Simulation summary

We ran PBEsol on the (1 1 0) cubic ScNaCs2I6 surface in No. 225 (12.6 Å film) and found that its ionization energy is 5.70 eV.